Simulation summary

| formula | space group | theory | volume [Å³/atom] |
|---|---|---|---|
| MnTlCs2Cl6 | #225 | PBEsol | 29.5 |
| AlNi2Ti | #225 | vdW-DF2 | 13.5 |
| Ga2AlAs3 | P31m | r2SCAN | 22.8 |
| Pt2NiAg | R-3m | PET-OMat-S (machine-learned potential) | 14.9 |